Simulation summary

formula, symmetry, functional, result
NiAs-type titanium monosulfide, -, GGA-PBEsol, elastic Debye temperature 645.9 K
BaO6Br2, C2/c, HSE06, bulk modulus 22 GPa
InBN2, R3m, PET-OMAD-S (machine-learned potential), volume 10.5 Å³ per atom
AgAlP2SeS5, P1, rev-vdW-DF2, volume 20.7 Å³ per atom